{"formula": "monoclinic Mg4Hg3CdS2Se6", "sg": "#8", "case": "+1% strain applied along the [010] axis", "xc": "PET-MAD-S 1.6 (machine-learned potential)", "volume [Å³ per atom]": 27.1}
{"formula": "As4S3Te3", "case": "sheet, in-plane strain: +1.5%, biaxial", "xc": "DFT-LDA", "computed smallest direct gap [eV]": 0.995}
{"formula": "RhSi2", "sg": "Fm-3m", "xc": "r2SCAN meta-GGA", "energy of formation [eV per atom]": -0.49}
{"formula": "monoclinic InSnBa2", "sg": "#8", "xc": "GGA-PBEsol", "remark": "doubtful: it relaxed to a cell whose proportions differ from the given one's by over 8%", "volume [Å³ per atom]": 44.4}
{"formula": "Ti6RhPd", "sg": "Pm-3", "xc": "DFT-LDA", "energy of formation [eV per atom]": -0.42}
{"formula": "IrCr2SbO8", "sg": "Cmmm", "case": "+1.5% uniaxial strain along [001], other dimensions held", "xc": "GGA-PBEsol", "density of states within about 0.4 eV of the Fermi level [states/eV per atom]": 0.275, "spin polarisation near the Fermi level [%]": 76.39, "largest spin moment on one atom [μB]": 2.336, "energy relative to the unstrained cell [meV/atom]": 3.201, "uniaxial stress, positive in tension [GPa]": 7.073}
{"formula": "orthorhombic NbScLu2O7", "sg": "#63", "xc": "GGA-PBEsol", "volume [Å³ per atom]": 12.0}
{"formula": "tetragonal Cu2Mo", "sg": "#139", "xc": "HSEsol", "elastic constant C13 [GPa]": 167.4, "elastic constant C33 [GPa]": 232.7, "elastic constant C44 [GPa]": 119.0, "Poisson's ratio (Hill average)": 0.343, "longitudinal speed of sound in a polycrystal [km/s]": 5.475, "transverse speed of sound in a polycrystal [km/s]": 2.679}
{"formula": "orthorhombic MgBa2As2", "sg": "#36", "xc": "r2SCAN meta-GGA", "volume [Å³ per atom]": 32.7}
{"formula": "trigonal RuK2H6", "sg": "#164", "xc": "PBEsol+DMFT", "largest lasting moment of a d shell in the paramagnet [μB]": 0.022, "largest instantaneous moment of a d shell [μB]": 1.318}
{"formula": "orthorhombic BiAu2Sr2", "sg": "#71", "xc": "HSEsol", "remark": "doubtful", "energy relative to the Cmmm structure [meV/atom]": 56.36}
{"formula": "Mg2STe", "sg": "Cm", "xc": "r2SCAN meta-GGA", "energy of formation [eV per atom]": -1.28}
{"formula": "tetragonal Zn2CoY3", "sg": "#123", "case": "at 3 gigapascals", "xc": "PBEsol+DMFT", "largest lasting moment of a d shell in the paramagnet [μB]": 0.459, "largest instantaneous moment of a d shell [μB]": 1.491, "mass enhancement of the quasiparticles": 1.401}
{"formula": "orthorhombic Ru2Co3Mo3", "sg": "#25", "xc": "r2SCAN meta-GGA", "remark": "doubtful", "lowest optical phonon at the zone centre (negative if imaginary) [cm⁻¹]": 65.50}
{"formula": "hexagonal InNb3O9", "sg": "#183", "xc": "PET-OMat-S (machine-learned potential)", "lowest optical phonon at the zone centre (negative if imaginary) [cm⁻¹]": -189.3}
{"formula": "tetragonal ZnRhMg5", "sg": "#123", "xc": "GGA-PBEsol", "elastic constant C33 [GPa]": 67.20, "elastic constant C44 [GPa]": 35.37, "Poisson's ratio (Hill average)": 0.291, "longitudinal speed of sound in a polycrystal [km/s]": 5.055, "transverse speed of sound in a polycrystal [km/s]": 2.744, "elastic Debye temperature [K]": 339.2}
{"formula": "cubic Ni2Mg", "sg": "#227", "xc": "LAK", "remark": "doubtful: it includes the strain energy of another functional's geometry", "energy of formation [eV per atom]": -0.06, "expt.": "Ni2Mg (Ni2Mg type (C36), P63/mmc): formation enthalpy = -55.3 kJ/mol (298 K)"}
{"formula": "TlFeF6", "sg": "R-3", "xc": "B3PW91", "net moment [μB per atom]": 0.62}
{"formula": "tetragonal Pt5TiP", "sg": "#123", "xc": "PET-OMat-S (machine-learned potential)", "volume [Å³ per atom]": 15.5}
{"formula": "trigonal Pt4ZrSe8Te2", "sg": "#156", "case": "in the VPt4Se8Te2 lattice", "xc": "rVV10", "elastic constant C33 [GPa]": 56.77, "elastic constant C44 [GPa]": 28.43, "Poisson's ratio (Hill average)": 0.277}
{"formula": "Ru2CoPt4Cu", "sg": "P4/mmm", "case": "-1% biaxial strain in the (001) plane", "xc": "GGA-PBEsol", "remark": "doubtful", "magnetocrystalline anisotropy (positive for an easy axis) [meV/atom]": -0.150}
{"formula": "monoclinic AuScPbSe3", "sg": "#11", "xc": "r2SCAN meta-GGA", "mean electron mass [electron masses]": 0.28}
{"formula": "tetragonal CdTa2", "sg": "#139", "xc": "PET-OMat-S (machine-learned potential)", "volume [Å³ per atom]": 19.1}
{"formula": "V5MnNi4", "sg": "P4/mmm", "xc": "GGA-PBEsol", "volume [Å³ per atom]": 11.5}